Simulation summary

When Fe2NiAl3 (space group P4/mmm) is calculated with LDA, the mean density of states in a window of roughly ±0.2 eV centred on E_F is 0.831 states/eV per atom, the spin polarization near E_F is -38.23 % and the highest spin moment of any atom is 0.340 μB.
When V6PdGa (space group Pm-3) is calculated with r²SCAN, the mean density of states in a window of roughly ±0.2 eV centred on E_F is 1.257 states/eV per atom, the spin polarization near E_F is 29.00 % and the highest spin moment of any atom is 0.306 μB.
When Sc4PdPt3 (space group R-3m) is calculated with r²SCAN, the mean density of states in a window of roughly ±0.2 eV centred on E_F is 0.552 states/eV per atom.
When KPbTa2O6 (space group Fm-3m) (uniaxially strained by +2% along [110]) is calculated with HSE, the mean density of states in a window of roughly ±0.2 eV centred on E_F is 0.181 states/eV per atom.
When Ca5Tl4Sn (space group P4/mmm) is calculated with r²SCAN+SOC, the mean density of states in a window of roughly ±0.2 eV centred on E_F is 0.476 states/eV per atom.
When V2Rh (space group I4/mmm) is calculated with WC, the mean density of states in a window of roughly ±0.2 eV centred on E_F is 1.507 states/eV per atom and the mean Fermi velocity ⟨v_F⟩ is 2.683 10⁵ m/s.
We ran WC on Co4Al3Ge (space group Pmmm) (uniaxially strained by -3% along [001]) and found that its mean density of states in a window of roughly ±0.2 eV centred on E_F is 0.500 states/eV per atom, its highest spin moment of any atom is 0.000 μB, its energy relative to the unstrained structure is 1.547 meV atom⁻¹ and its uniaxial normal stress (compression negative) is -2.336 GPa.
When In3S4 (space group Cmmm) is calculated with r²SCAN-L, the mean density of states in a window of roughly ±0.2 eV centred on E_F is 0.139 states/eV per atom.
We ran LDA on V2WNb2 (space group R-3m) (lattice parameters set to V2WMn2 values) and found that its mean density of states in a window of roughly ±0.2 eV centred on E_F is 0.937 states/eV per atom.
We ran r²SCAN on Sb3AsSeS2 (space group Cm) (lattice parameters set to Tl3AsSeS2 values) and found that its mean density of states in a window of roughly ±0.2 eV centred on E_F is 0.163 states/eV per atom.
We ran HSE on Hf6NiAs2 (space group P-62m) and found that its mean density of states in a window of roughly ±0.2 eV centred on E_F is 0.433 states/eV per atom.
When Nb2Pd3Ag (space group P4mm) (lattice parameters set to Hf2Pd3Ag values) is calculated with rMS-RPBEl, the mean density of states in a window of roughly ±0.2 eV centred on E_F is 0.690 states/eV per atom.
We ran r²SCAN on SrZn5P4 (space group P-3m1) and found that its mean density of states in a window of roughly ±0.2 eV centred on E_F is 0.059 states/eV per atom.
We ran LDA on ordered In0.5Ga1.5NAs (space group Cmm2) and found that its mean density of states in a window of roughly ±0.2 eV centred on E_F is 0.172 states/eV per atom.
We ran HSE on IrSn2 (space group Fm-3m) (-1.5% biaxial strain in the (110) plane) and found that its mean density of states in a window of roughly ±0.2 eV centred on E_F is 0.335 states/eV per atom and its mean Fermi velocity ⟨v_F⟩ is 9.018 10⁵ m/s.
When 1T-ZrTe2 (space group P-3m1) is calculated with HSE06+D3(BJ), the mean density of states in a window of roughly ±0.2 eV centred on E_F is 0.135 states/eV per atom.